Calculated properties

Within rev-vdW-DF2, monoclinic La₂H₂Te₂SeS in Pm (remark: doubtful) is found to have a harmonic average of the effective mass of holes over crystal directions of 0.676 m₀.
Within HSE06, rhombohedral PbSi₃Ge₄ in R3m (remark: doubtful: it includes the strain energy of another functional's geometry) is found to have an E_form of 0.16 eV atom⁻¹.